cubic perovskite strontium metasilicate, neutral F_i, 40 atoms per supercell by DFT (PBEsol) -> net spin moment of the cell 1 μB, largest spin moment on one atom 0.426 μB
tetragonal NiPd2Sc (space group P4/mmm), Cu_Ni, 12.5% Cu-doped by DFT (PBEsol) (remark: doubtful) -> net spin moment of the cell 1.508 μB
H6AsNO4 (space group I-42d), Si substituting for As, 1 in 4 by r2SCAN+D3(BJ) -> net spin moment of the cell 1 μB
monoclinic B2FeO4 (space group C2/c), Al_Fe, 1 in every 4 substituted by r2SCAN meta-GGA (remark: not the ground state) -> net spin moment of the cell 11 μB, largest spin moment on one atom 3.395 μB
orthorhombic divanadium pentoxide (space group Pmmn), P_O (2-fold site), 5% P-doped by r2SCAN meta-GGA -> net spin moment of the cell 3 μB, largest spin moment on one atom 0.712 μB
monoclinic Co8MoNb2Ta (space group Cm), neutral V_Co (site 3 of 4), 36 atoms per supercell by r2SCAN meta-GGA (remark: doubtful: two programs disagree under PBEsol) -> net spin moment of the cell 41.25 μB
tetragonal manganomanganic oxide (space group I41/a), neutral V_Mn (site 2 of 2), 28 atoms per supercell by DFT (PBEsol) -> net spin moment of the cell 5 μB, largest spin moment on one atom 3.595 μB
pyrochlore gadolinium titanate, Hf_Gd, 1 in every 8 substituted by r2SCAN meta-GGA -> net spin moment of the cell 50 μB, largest spin moment on one atom 6.914 μB
orthorhombic indium orthovanadate, Na_In, 1 in every 6 substituted by r2SCAN meta-GGA -> net spin moment of the cell 2 μB, largest spin moment on one atom 0.454 μB
trigonal GeSi5Sn6 (space group P3m1), neutral V_Sn (site 3 of 6), 36 atoms per supercell by r2SCAN meta-GGA (remark: doubtful) -> net spin moment of the cell 0.105 μB, largest spin moment on one atom 0.011 μB
rhombohedral AlAs4In3 (space group R3m), neutral V_As (site 6 of 8), 48 atoms per supercell by r2SCAN meta-GGA (remark: doubtful) -> net spin moment of the cell 0.333 μB, largest spin moment on one atom 0.045 μB
CsAgS3 (space group C2/c), Sb substituting for S (6-fold site), 1 in 24 by DFT (PBEsol) -> net spin moment of the cell 1 μB, largest spin moment on one atom 0.213 μB
InAl3P2As2 (space group Pm), neutral P interstitial, 32-atom cell by WC (remark: doubtful) -> net spin moment of the cell 0.333 μB, largest spin moment on one atom 0.093 μB
trigonal PtS3SeZr (space group P3m1), Cl_S (site 3 of 3), 1 in every 12 substituted by vdW-DF-cx (remark: doubtful) -> net spin moment of the cell 0.331 μB, largest spin moment on one atom 0.063 μB
tetragonal copper zinc tin selenide (space group I-42m), Mo_Sn, 1 in every 5 substituted by DFT (PBEsol) -> net spin moment of the cell 1.926 μB, largest spin moment on one atom 1.237 μB
Zr3SiO8 (space group I-42m), F substituting for O (4-fold site), 1 in 32 by r2SCAN+rVV10 -> net spin moment of the cell 0.991 μB, largest spin moment on one atom 0.362 μB
Y6ScAlN8 (space group R-3m), neutral Al-on-N antisite (site 2 of 4), 48-atom cell by DFT (PBEsol) (remark: doubtful: the moment doesn't fit the electron count, so bands are partly filled on this k-mesh) -> net spin moment of the cell 1.074 μB, largest spin moment on one atom 0.209 μB
cubic Fe2Nb (space group Fd-3m), Zn_Fe, 1 in every 16 substituted by HSEsol (remark: doubtful) -> net spin moment of the cell 33.46 μB
triclinic CuK6O8Si2 (space group P-1), S_O (site 3 of 4), 6.25% S-doped by PBEsol+U+D3(BJ) -> net spin moment of the cell 2 μB, largest spin moment on one atom 0.559 μB
orthorhombic O4PV (space group Cmcm), Sn_P, 1 in every 6 substituted by AM05 (remark: not the ground state) -> net spin moment of the cell 11 μB, largest spin moment on one atom 1.861 μB
ilmenite-type zinc metasilicate, Pt_Zn, 25% Pt-doped by r2SCAN+rVV10 -> net spin moment of the cell 2 μB, largest spin moment on one atom 1.273 μB
beta-gallium monoselenide, Co_Se, 1 in every 16 substituted by optPBE-vdW (remark: doubtful) -> net spin moment of the cell 1.002 μB
α-molybdic anhydride (space group Pnma), Mn_Mo, 12.5% Mn-doped by rVV10 -> net spin moment of the cell 1 μB, largest spin moment on one atom 0.668 μB
BeZn4S5 (space group I-4m2), Cu substituting for Zn (site 2 of 2), 1 in 20 by r2SCAN+D3(BJ)-ATM -> net spin moment of the cell 1 μB, largest spin moment on one atom 0.399 μB